RPBE//rev-vdW-DF2 predicts that cleavage of oxygen from surface-bound RuO3, with RuO2 and O both staying adsorbed, on RuAl(100) terminated by aluminum has an energy barrier for the surface reaction from the adsorbed initial state of 0.32 eV and an ETS − E(gas-phase reactant) of -5.01 eV.
r²SCAN+rVV10//rev-vdW-DF2 predicts that HN(CH3)2(ads) → CH3NHCH2(ads) + H(ads) on the Ru(10-11) surface (remark: the same calculation in rev-vdW-DF2 missed its lab check) has an energy barrier for the surface reaction from the adsorbed initial state of 0.55 eV and an ETS − E(gas-phase reactant) of -1.13 eV.
r²SCAN+rVV10//rev-vdW-DF2 predicts that AlCl3(ads) → AlCl2(ads) + Cl(ads) on the Ir(111) surface (remark: the same calculation in rev-vdW-DF2 missed its lab check) has an energy barrier for the surface reaction from the adsorbed initial state of 0.32 eV and an ETS − E(gas-phase reactant) of -2.15 eV.
optB88-vdW//rev-vdW-DF2 predicts that SiClF3(ads) → SiF3(ads) + Cl(ads) on NiSi(111) with mixed Ni/Si termination (remark: the same calculation in rev-vdW-DF2 missed its lab check) has an energy barrier for the surface reaction from the adsorbed initial state of 0.50 eV and an ETS − E(gas-phase reactant) of 0.13 eV.
r²SCAN+rVV10//rev-vdW-DF2 gives the reaction EtCpH* → (EtCp)* + H* on Rh(111) (EtCpH: 1-ethylcyclopentadiene) (remark: the same calculation in rev-vdW-DF2 missed its lab check; the slab's lower magnetic state isn't used) an energy barrier for the surface reaction from the adsorbed initial state of 0.26 eV and an ETS − E(gas-phase reactant) of -2.59 eV.
rev-vdW-DF2 gives the reaction MoH2Cp2* → MoH2(Cp)* + (Cp)* on Si-terminated hexagonal MoSi2(10-11) (remark: this method missed its lab check; DFT didn't follow the whole path) an energy barrier for the surface reaction from the adsorbed initial state of 1.19 eV and an ETS − E(gas-phase reactant) of -0.05 eV.
optB88-vdW//rev-vdW-DF2 gives the reaction MoO2(C2H4)F* → MoO2F* + C2H4* on Mo(110) (remark: the same calculation in rev-vdW-DF2 missed its lab check) an energy barrier for the surface reaction from the adsorbed initial state of 0.49 eV.
optB88-vdW//rev-vdW-DF2 gives the reaction HCOOH* → HCO* + OH* on Cu(111) (remark: the same calculation in rev-vdW-DF2 missed its lab check) an energy barrier for the surface reaction from the adsorbed initial state of 1.27 eV and an ETS − E(gas-phase reactant) of 0.80 eV.
RPBE//rev-vdW-DF2 predicts that CH3CH2CH2CH2* → CH3CH2CH2CH* + H* on the Si-terminated C54-TiSi2(111) surface has an energy barrier for the surface reaction from the adsorbed initial state of 0.93 eV.
r²SCAN+rVV10//rev-vdW-DF2 predicts that N loss from adsorbed HCN to give CH* and N* on β-Mo2N(001) with Mo/N termination (remark: the same calculation in rev-vdW-DF2 missed its lab check) has an energy barrier for the surface reaction from the adsorbed initial state of 1.78 eV and an ETS − E(gas-phase reactant) of -0.78 eV.
rev-vdW-DF2 predicts that the decomposition Pt(CH2CHCH2)2* → Pt(CH2CHCH2)(CH2CHCH)* + H* over Si-terminated PtSi(011), indexed with b < a < c (remark: this method missed its lab check; the barrier may be too low, as DFT didn't follow the whole path) has an energy barrier for the surface reaction from the adsorbed initial state of 0.97 eV and an ETS − E(gas-phase reactant) of -2.91 eV.
optB88-vdW//rev-vdW-DF2 gives the reaction Ta(N(CH3)2)5(NH)* → Ta(N(CH3)2)5* + NH* on N-terminated ε-TaN(10-11) (remark: the same calculation in rev-vdW-DF2 missed its lab check) an energy barrier for the surface reaction from the adsorbed initial state of 0.35 eV.
r²SCAN+rVV10//rev-vdW-DF2 gives the reaction Cu(dmap)2* → Cu(CH3N(CH3)CH2C(CH3)O)(dmap)* + H* on Al-terminated θ-CuAl2(001) precovered with 21.9 Cu per nm² (1.83 nm² cell, dmap: 1-dimethylamino-2-propoxide) (remark: the same calculation in rev-vdW-DF2 missed its lab check on clean surfaces' barriers; the surface itself rearranges; a bond is so stretched that an adsorbate may be little more than its pieces; the layer has a lower arrangement that the search missed; the barrier may be far too high, as the path may not begin at the reactant's lowest pose; the layer rearranges into a lower form than its reference; the layer is metastable) an energy barrier for the surface reaction from the adsorbed initial state of 1.37 eV.
RPBE//rev-vdW-DF2 gives the reaction Al(dmap)I* → Al(dmap)* + I* on Al/Ni-terminated NiAl(110) (dmap: 1-dimethylamino-2-propoxide) an energy barrier for the surface reaction from the adsorbed initial state of 0.45 eV.
r²SCAN+rVV10//rev-vdW-DF2 predicts that the elementary step AlClF2* → AlClF* + F* on the Al-terminated (110) surface of γ-TiAl (remark: the same calculation in rev-vdW-DF2 missed its lab check; the slab's lower magnetic state isn't used) has an energy barrier for the surface reaction from the adsorbed initial state of 0.82 eV and an ETS − E(gas-phase reactant) of -1.66 eV.
r²SCAN+rVV10//rev-vdW-DF2 predicts that Ir(PF3)* → Ir* + PF3* on the Si-terminated IrSi(011) surface (b < a < c) (remark: the same calculation in rev-vdW-DF2 missed its lab check) has an energy barrier for the surface reaction from the adsorbed initial state of 1.99 eV.
r²SCAN+rVV10//rev-vdW-DF2 gives the H dissociation step SiHN(C(CH3)(NCH(CH3)2))(CH(CH3)2)(ad) → SiN(C(CH3)(NCH(CH3)2))(CH(CH3)2)(ad) + H(ad) on the Co/Si-terminated CoSi2(110) slab (remark: the same calculation in rev-vdW-DF2 missed its lab check; the saddle has no imaginary mode on a rigid slab; the surface itself rearranges) an energy barrier for the surface reaction from the adsorbed initial state of 0.83 eV.
rev-vdW-DF2 predicts that the reaction Ti(N(CH3)2)2Cp(NH)* → Ti(N(CH3)2)Cp(NH)* + N(CH3)2* on N/Ti-terminated TiN(100) (remark: this method missed its lab check) has an energy barrier for the surface reaction from the adsorbed initial state of 0.53 eV.
r²SCAN+rVV10//rev-vdW-DF2 predicts that the reaction SiH3CH2CHCH2* → CH2CHCH2* + SiH3* on Si-terminated NiSi2(111) (remark: the same calculation in rev-vdW-DF2 missed its lab check) has an energy barrier for the surface reaction from the adsorbed initial state of 1.17 eV and an ETS − E(gas-phase reactant) of -0.06 eV.